crystal  system  theory  remark  result
clean m-HfO2(-111)  surface Hf atom (bonded to 5 O, and to F of the adsorbate; 1.0 Å below the adsorbate-free surface's top heavy atom) beside reacted NF3 (split into NO (with O from the slab, with no bond to the surface) and 3 × F (on Hf)), adsorption density 0.76 nm⁻²  r2SCAN ΔSCF on r2SCAN+rVV10 geometries  its lab check passed, but had no case like this; its calibration, in a metal, may not carry over; other products may be lower; less sure for a transition metal in a compound  core-level Hf 4f7/2 binding energy (from the vacuum level of the adsorbate-free surface, calibrated to one measured line) 22.09 eV
α-quartz SiO2(0001) with 9.7 geminal silanols per nm²  Hf atom (in C11H25HfN3; bonded to 3 N and 5 C, and to O of the surface) of reacted HfCp(NMe2)3 (turned into C11H25HfN3 (with H2 from the slab, on O)), coverage 0.70 per nm²  PBEsol ΔSCF on r2SCAN+rVV10 geometries  its lab check passed, but had no case like this; its calibration, in a metal, may not carry over; other products may be lower; less sure for a transition metal in a compound  core-level Hf 4f7/2 binding energy (from the vacuum level of the adsorbate-free surface, calibrated to one measured line) 21.90 eV
0.25 ML O(hcp)/Ru(0001)-(2×2)  Hf atom (in C11H13Hf; bonded to 11 C, and to O of the surface) of reacted HfCp2Me2 (split into C11H13Hf (on O) and CH3 (on Ru)), adsorption density 0.99 nm⁻²  PBEsol ΔSCF on r2SCAN+rVV10 geometries  its lab check passed, but had no case like this; its calibration, in a metal, may not carry over; other products may be lower; less sure for a transition metal in a compound  core-level Hf 4f7/2 binding energy (from the Fermi level, calibrated to one measured line) 15.40 eV